Calculated properties

TPSS gives Ta₂Nb₃V (R3̄m) (remark: doubtful: it includes the strain energy of another functional's geometry) an energy of mixing ΔE_mix (reference states: TaV₂ and TaNb₂, both in space group Fd3̄m) of 20.97 meV per atom.